Calculated properties

We ran DFT (LDA) on TiSiC₂ in #115 and found that its bulk modulus B is 199 GPa.

When 4H-Au in P63/mmc is calculated with PET-OMAD-S (machine-learned potential), the bulk modulus B is 162 GPa. In experiments on Au (fcc, Fm-3m), the bulk modulus is 180 GPa.

We ran DFT-PBEsol on Ti₂RuMo in #123 and found that its bulk modulus B is 210 GPa.

We ran EAM (force field) on W7Ta in Pm-3 and found that its bulk modulus B is 278 GPa.

We ran DFT (LDA) on wurtzite AlN in #186 (under an applied pressure of 20 GPa) and found that its bulk modulus B is 286 GPa. In the lab, AlN (wurtzite, P63mc) at ambient pressure shows a bulk modulus of 210.1 GPa (Brillouin scattering).

We ran PET-OMAD-S (machine-learned potential) on Al4P3As in R3m and found that its bulk modulus B is 79 GPa.

When rock salt SnAs in #225 is calculated with DFT-PBEsol, the bulk modulus B is 74 GPa.

We ran DFT-PBEsol on Cs₂RbCl₃ in #164 and found that its bulk modulus B is 19 GPa.

When NbAsP in #8 is calculated with PET-OMAD-S (machine-learned potential), the bulk modulus B is 135 GPa.

When Hf₃Ti in #221 is calculated with PET-OMAD-S (machine-learned potential), the bulk modulus B is 92 GPa.

We ran DFT (LDA) on rock-salt ScSe in Fm-3m and found that its bulk modulus B is 99 GPa.

When TaNbC in P3m1 (1 + 1 superlattice) is calculated with PET-OMat-S (machine-learned potential), the bulk modulus B is 220 GPa.

We ran DFT-PBEsol on K₄I₃F in #221 and found that its bulk modulus B is 13 GPa.

We ran DFT-PBEsol on Li₃Au in #225 and found that its bulk modulus B is 38 GPa.

We ran DFT-PBEsol on Ge₃Si in #156 and found that its bulk modulus B is 74 GPa.

When Ca₃Ga₃SnGe₂H₃ in #146 is calculated with DFT-PBEsol, the bulk modulus B is 53 GPa.